{"compound": "amorphous indium gallium zinc oxide with an atomic ratio of In:Ga:Zn = 2:1:3", "system": "In atom (with a share of the trapped electrons; neighbours O at 2.02, 2.23, 2.50 and 2.57 Å; H at 2.39 Å; nearest metal Zn at 2.46 Å; 1.86 Å from the defect) at an O vacancy holding one H (charge -1; as H on metal; the missing O was bonded to 1 In, 1 Ga and 2 Zn; nearest metals In at 1.9 Å, Ga at 1.9 Å, Zn at 2.4 Å, Zn at 2.4 Å and Zn at 3.4 Å)", "method": "LAK ΔSCF on r2SCAN geometries", "remark": "not checked against measurements; a learned potential made the glass; it may ionize in a larger cell; metals trap two of the electrons, and in HSE06 such forms are almost never as stable as charge +1; without the cell's charged background, about 0.2 eV higher per unit of positive charge", "core-level In 3d binding-energy shift (relative to its element's mean in the defect-free film) [eV]": -0.11}
{"compound": "W–Br bond cleavage in adsorbed WBr, leaving W* and Br*, on tetragonal WSi2(112) with Si termination", "method": "rev-vdW-DF2", "W-Br distance in the transition state (breaking bond) [Å]": 3.35, "magnitude of the transition state's imaginary frequency (rigid slab) [cm-1]": 49, "net Bader charge on the adsorbate in the transition state [e]": -0.49, "zero-point correction to the forward barrier [eV]": -0.01}
{"compound": "monoclinic ZrO2", "system": "substitutional H impurity at the O site, orientation average for 1×10²⁰ defects per cm³ of charge +1 on 3-coordinated O sites, excluding phonon scattering by free carriers", "method": "PBEsol (partly with r2SCAN force constants) + T-matrix and Boltzmann transport", "remark": "the same calculation in r2SCAN missed its lab check on dopants that give free carriers; the defect's scattering is probably a little low; the host's anharmonic force constants fit less well than usual", "lattice thermal conductivity at 300 K (free paths limited by boundaries to 20 nm) [W/(m K)]": 4.91, "lattice thermal conductivity at 300 K (free paths limited by boundaries to 100 nm) [W/(m K)]": 7.17, "lattice thermal conductivity at 300 K (free paths limited by boundaries to 1000 nm) [W/(m K)]": 9.36}
{"compound": "Ni on 1L 1T-HfS2 (one adsorbed atom)", "method": "rev-vdW-DF2", "remark": "the same calculation in r2SCAN+rVV10 missed its lab check on barriers", "hopping diffusion barrier in the easiest direction [eV]": 0.943}
{"compound": "gaseous HfH3", "system": "name: hafnium trihydride", "method": "PBE0-D3(BJ)//ωB97X-D3(BJ)", "remark": "not checked against measurements", "vertical ionization energy [eV]": 7.78, "adiabatic ionization energy [eV]": 7.35, "vertical electron affinity [eV]": 0.42}
{"compound": "wurtzite GaN", "space_group": "P63mc", "system": "vacancy–B complex (v_N–B_Ga), most favourable atomic arrangement for each defect charge", "method": "r2SCAN", "remark": "not checked against measurements", "lowest principal value of the elastic dipole (positive if it expands the crystal) (charge +1, Fermi level at the valence band top) [eV]": -19.8, "middle principal value of the elastic dipole (positive if it expands the crystal) (charge +1, Fermi level at the valence band top) [eV]": -19.8, "highest principal value of the elastic dipole (positive if it expands the crystal) (charge +1, Fermi level at the valence band top) [eV]": -3.3}
{"compound": "amorphous Al2O3 with 7.2 OH/nm²", "system": "reaction O-H* + MoOF4 → O-MoOF3* + HF at a full inhibitor layer of (dimethylamino)trimethylsilane (bound by SiMe3(NMe2) + H* → SiC3H9* + C2H7N; 2.7 per nm²), less one molecule per cell,, 1.11 nm² surface unit cell, gas-phase pressure of 10 Pa", "method": "transition-state theory on HSE06-D3(BJ)//r2SCAN+rVV10", "remark": "not checked against measurements; one patch of a glass that a learned potential made; the slab has a lower form; with estimated vibrations", "Arrhenius activation energy of the reaction from the adsorbed state (400 °C) [eV]": 0.76, "log10 of the rate constant of the reaction from the adsorbed state in s⁻¹ (400 °C)": 7.5, "log10 of the reverse rate constant in s⁻¹ (400 °C)": 2.3, "Arrhenius activation energy of desorption of the gaseous product (400 °C) [eV]": 0.80, "log10 of the rate constant of desorption of the gaseous product in s⁻¹ (400 °C)": 8.1, "log10 of the reaction probability per collision (400 °C)": -0.1}
{"compound": "oxygen-deficient, yttrium-doped ZrO2 in the polar Pca21 structure (compensating vacancies on 3.12% of O sites, dopants on 12.5% of cation sites and filling adjacent cation layers one by one along the c axis)", "system": "fully relaxed Zr28Y4O62 supercell", "method": "r2SCAN+rVV10", "remark": "not checked against measurements; the polar phase is strongly distorted", "Hill bulk modulus [GPa]": 203, "Hill shear modulus [GPa]": 85}
{"compound": "PdBe5", "space_group": "F-43m", "system": "r2SCAN-relaxed structure", "method": "PBEsol", "ballistic conductance per area (across the (001) plane) [×10¹⁵ S/m²]": 0.295, "ballistic conductance per area (across the (110) plane) [×10¹⁵ S/m²]": 0.285, "ballistic conductance per area (across the (111) plane) [×10¹⁵ S/m²]": 0.284}
{"compound": "adsorbate-free Rh(111)", "system": "Mo atom (bonded to 6 F, and to Rh of the surface) of intact adsorbed MoF6, θ = 1.01 nm⁻²", "method": "r2SCAN ΔSCF on r2SCAN+rVV10 geometries", "remark": "not checked against measurements; less sure for a transition metal in a compound", "core-level Mo 3d5/2 binding-energy shift (relative to Mo bonded to 6 F in gaseous MoF6, after adding the adsorbate-free surface's work function) [eV]": -7.66, "initial-state part of the Mo 3d5/2 shift (relative to Mo bonded to 6 F in gaseous MoF6, after adding the adsorbate-free surface's work function) [eV]": -3.26, "final-state (screening) part of the Mo 3d5/2 shift (relative to Mo bonded to 6 F in gaseous MoF6, after adding the adsorbate-free surface's work function) [eV]": -4.40}
{"compound": "amorphous SiO2 with a surface OH density of 4.1 nm⁻²", "system": "etch step (*O)2SiCl2 + HF(g) → (*O)SiCl2F + *OH (HF breaking the Si-O back bond; once the site has reacted with 1 HCl), at the silicon atom that originally has 1.60 and 1.61 Å Si-O bonds and 2.02 and 2.04 Å Si-Cl bonds, losing the 1.61 Å bond, 1.45 nm² per cell", "method": "HSE06-D3(BJ)//r2SCAN+rVV10 with a ωB97M-V cluster correction", "remark": "r2SCAN+rVV10 missed its lab check on barriers; one patch of a glass that a learned potential made; one site of one small amorphous model; the surface is metastable, as it has a lower form", "activation barrier (from the adsorbed state) [eV]": 1.53, "transition-state energy (relative to the separated reactants) [eV]": 0.90, "reverse barrier [eV]": 1.54}
{"compound": "gas-phase dissociative ionization e⁻ + GaCl2(Me-amd) → GaCl2⁺ + Me-amd + 2 e⁻", "system": "Me-amd: N,N'-dimethylacetamidinato", "method": "B2GP-PLYP-D3(BJ)//ωB97X-D3(BJ)", "remark": "not checked against measurements", "thermochemical threshold energy at 0 K [eV]": 12.45}
{"compound": "bare Ru(0001)", "system": "reaction SiMe2(NMe2)2 → C6H17N2Si* + H* (by C-H scission; SiMe2(NMe2)2 = bis(dimethylamino)dimethylsilane), 1.01 nm² cell", "method": "RPBE//r2SCAN+rVV10", "remark": "not checked against measurements", "reaction energy (from the separated reactants to the adsorbed products, with the surface annealed) [eV]": 0.52}
{"compound": "amorphous Si3N4 with 4.3 NH2 and 4.3 NH per nm²", "system": "reaction C2H5S2* → C2H4S + S* + H* at a full inhibitor layer of 1,2-ethanedithiol (bound by ethanedithiol + NH2* → C2H5S2* + NH3; 3.4 per nm²), 1.16 nm² cell", "method": "transition-state theory on r2SCAN+rVV10", "remark": "this method missed its lab check on layers' densities and losses; its edge-sharing tetrahedra may be unusually reactive; one patch of a glass that a learned potential made; other bonds change too; the reference surface relaxed to a lower form; the slab has a lower form", "log10 of the rate constant of desorption of the gaseous product in s⁻¹ (250 °C)": 11.1}
{"compound": "Pca2_1 HfO2 (100) slab in vacuum (6 cation layers)", "system": "clean slab at -1.5% equibiaxial strain, polar axis along [001]", "method": "HSE06 on r2SCAN+rVV10 geometries", "remark": "this method missed its lab check; the k-mesh can miss a band edge", "ionisation energy (from the bulk band edge, mean of both faces) [eV]": 8.90}
{"compound": "SiI4 on clean C54-TiSi2(001)", "system": "not dissociated, surface concentration 0.64E14 cm-2", "method": "r2SCAN+rVV10", "remark": "partly dissociated, with a bond stretched by over 18%; the thin slab distorts; the surface is metastable, as it has a lower form; at best metastable, as a reacted form is lower in r2SCAN+rVV10; a bond of the surface opens", "shortest bond from adsorbate I to surface Ti [Å]": 2.78, "largest change in I-Si bond length on adsorption [Å]": 0.604}
{"compound": "zinc-blende BN", "system": "substitutional Mg impurity at the B site, +1 charge state with 2 unpaired e⁻", "method": "HSE06", "remark": "rough, as its spin state depends on the k-points", "distance from Mg to N (the nearest N) [Å]": 1.81, "stretching force constant between Mg and N (the nearest N) [eV/Å²]": 21.5, "distance from Mg to N (the 2nd to 4th nearest N) [Å]": 1.85, "stretching force constant between Mg and N (the 2nd to 4th nearest N) [eV/Å²]": 16.1}
{"compound": "protonolysis reaction Zn(CH3)2(g) + HCl(g) → Zn(CH3)Cl(g) + CH4(g)", "method": "transition-state theory with Eckart tunneling on r2SCAN-D4//ωB97X-D3(BJ)", "remark": "the same calculation in ωB97M-V missed its lab check on rates", "log10 of the rate constant in cm³ molecule⁻¹ s⁻¹ (100 °C, high-pressure limit)": -14.1, "log10 of the rate constant in cm³ molecule⁻¹ s⁻¹ (200 °C, high-pressure limit)": -13.8, "log10 of the rate constant in cm³ molecule⁻¹ s⁻¹ (300 °C, high-pressure limit)": -13.5, "log10 of the rate constant in cm³ molecule⁻¹ s⁻¹ (400 °C, high-pressure limit)": -13.3}
{"compound": "the reaction BH2N(C(CH3)(NCH3))(CH3)* → Me-amd* + BH2* on Ir(111)", "system": "Me-amd: N,N'-dimethylacetamidinate", "method": "harmonic transition-state theory on optB88-vdW//rev-vdW-DF2", "remark": "the same calculation in rev-vdW-DF2 missed its lab check on barriers; a bond is so stretched that an adsorbate may be little more than its pieces; only an estimate, as no saddle converged; further bonds break past the saddle", "log10 of the forward rate constant in s⁻¹ (200 °C)": 6.0, "log10 of the forward rate constant in s⁻¹ (300 °C)": 7.4, "log10 of the forward rate constant in s⁻¹ (400 °C)": 8.4}
{"compound": "gas-phase reaction Mo(MeCp)(CO)(NO) + B(OH)(OSiH3)2 → MoH(OB(OSiH3)2)(MeCp)(CO)(NO)", "system": "second reactant: a molecular model of boron's hydroxyl; surface modeled: silica", "method": "PW6B95-D3(BJ)//ωB97X-D3(BJ)", "remark": "not checked against measurements", "activation enthalpy at 298 K (from separated reactants, singlet path) [kJ/mol]": -8.5}
{"compound": "RhSi", "space_group": "Pnma", "system": "substitutional P impurity at the Si site", "method": "PBEsol", "remark": "not checked against measurements", "formation energy relative to that of P's most stable site (extreme Rh-rich limit, where a native defect costs no energy) [eV]": 0.00, "formation energy relative to that of P's most stable site (extreme Si-rich limit, where a native defect costs no energy) [eV]": 0.00, "formation energy relative to that of P's most stable site (chemical potentials midway between their two extremes) [eV]": 0.00}
{"compound": "a free-standing (001) film of 6 cation layers cut from polar orthorhombic (Pca21) Hf0.5Zr0.5O2", "system": "polar axis c, Hf and Zr in alternate planes, with 2 × (O replaced by 2 F) on each face per 26 Å² cell, faces named by its polarization as cut", "method": "one-shot HSE06 on r2SCAN+rVV10 orbitals and geometries", "remark": "not checked against measurements; the film left that phase as it relaxed, and what it became depends on the search; rough, as the bare film leaves this phase", "energy change from the bare film (per O replaced by 2 F, taking up HF and giving off H2O, negative if favorable) [eV]": -2.441}
{"compound": "gaseous Rh(SiH3)(CO)2⁺", "system": "doublet, cation of: dicarbonyl(silyl)rhodium", "method": "ωB97X-D3(BJ)", "zero-point energy [eV]": 1.133}
{"compound": "amorphous InGaZnO4 with 6.9 OH per nm²", "system": "reaction O-H* + Ru(EtCp)2 → O-Ru(EtCp)* + EtCpH (Ru(EtCp)2 = bis(ethylcyclopentadienyl)ruthenium), 1.16 nm² cell", "method": "r2SCAN+rVV10", "remark": "one patch of a glass that a learned potential made; the slab has a lower form", "Bader charge of the reacting O atom at the transition state [e]": -1.27, "Bader charge of the reacting H atom at the transition state [e]": 0.18, "Bader charge of the reacting Ru atom at the transition state [e]": 0.78}